First-principles data

We ran r2SCAN on Pd2PtTe2 in Ibam and found that its permittivity at 633 nm (ε1) is -3.5 and its permittivity at 633 nm (ε2) is 16.
When Mg4Pd2PtAu in R-3m is calculated with r2SCAN, the permittivity at 633 nm (ε1) is -11 and the permittivity at 633 nm (ε2) is 7.3.
When Sr2Pt4AgIn3 in P-4m2 is calculated with r2SCAN, the permittivity at 633 nm (ε1) is -5.9 and the permittivity at 633 nm (ε2) is 13.
When CrCo2Ni9 in P4/mmm is calculated with r2SCAN, the permittivity at 633 nm (ε1) is -13 and the permittivity at 633 nm (ε2) is 26.
We ran r2SCAN on TiFe$_{4}$Au in No. 216 and found that its permittivity at 633 nm (ε1) is -5.2 and its permittivity at 633 nm (ε2) is 24.
When LaCu$_{5}$Ga$_{2}$ in No. 71 is calculated with r2SCAN, the permittivity at 633 nm (ε1) is -14 and the permittivity at 633 nm (ε2) is 11.
We ran r2SCAN on Pd5Zn2P in Pbam and found that its permittivity at 633 nm (ε1) is -5.3 and its permittivity at 633 nm (ε2) is 21.
When Sr2Pd4SnAs3 in P-4m2 is calculated with r2SCAN, the permittivity at 633 nm (ε1) is -7.0 and the permittivity at 633 nm (ε2) is 8.9.
When AgBiZnO$_{4}$ in No. 74 is calculated with r2SCAN, the permittivity at 633 nm (ε1) is 4.4 and the permittivity at 633 nm (ε2) is 3.2.
When ZrNiIrSn in No. 216 is calculated with r2SCAN, the permittivity at 633 nm (ε1) is 13 and the permittivity at 633 nm (ε2) is 21.
We ran r2SCAN on IrPdZn$_{4}$ in No. 12 and found that its permittivity at 633 nm (ε1) is -7.4 and its permittivity at 633 nm (ε2) is 13.
We ran r2SCAN on La2Pd4Zn3In in P-4m2 and found that its permittivity at 633 nm (ε1) is -7.0 and its permittivity at 633 nm (ε2) is 11.
When Lu$_{5}$Sn$_{3}$O in No. 193 is calculated with r2SCAN, the permittivity at 633 nm (ε1) is 9.7 and the permittivity at 633 nm (ε2) is 16.
When PdPt3As in Cmcm is calculated with r2SCAN, the permittivity at 633 nm (ε1) is -5.2 and the permittivity at 633 nm (ε2) is 18.
When Sm$_{3}$Cu$_{4}$Ge$_{4}$ in No. 71 is calculated with r2SCAN, the permittivity at 633 nm (ε1) is 5.3 and the permittivity at 633 nm (ε2) is 17.
We ran r2SCAN on YAu2Sb in R3m and found that its permittivity at 633 nm (ε1) is 5.1 and its permittivity at 633 nm (ε2) is 24.